Compound & Symmetry & System & Theory & Result \\
\hline
Bi$_2$Sb$_4$Se$_3$Te$_6$ & C2/m & - & PET-OMat-S+D3(BJ) (machine-learned potential) & G$_{VRH}$ 15.86 GPa; Young's modulus (Voigt–Reuss–Hill average) 40.14 GPa; Poisson's ratio (Hill) 0.265 \\
ordered Mo$_{0.75}$W$_{0.25}$S$_2$ & Imm2 & chromium substitutional on molybdenum (site 2 of 2), 1 in 6 & PBE0 & calculated largest eigenvalue gap in the neighborhood of the Fermi level 1.481 eV; calculated E$_{gap}$ (HOMO-LUMO) 1.481 eV \\